Calculated properties

compound	symmetry	system	theory	result
bismuth nickelate	R3c	treated as non-magnetic	GGA-PBE	a 5.499 Å; ρ$_{calc}$ 8.966 g/cc; average nearest-neighbor distance ⟨d$_{NN}$⟩ 2.044 Å
Sr$_2$ZrRuO$_6$	Amm2	pressure: 2 GPa	GGA-PBEsol	a 8.046 Å; b lattice parameter 5.662 Å; lattice constant c 5.644 Å; ρ$_{calc}$ 5.987 g/cc; average nearest-neighbor distance ⟨d$_{NN}$⟩ 2.134 Å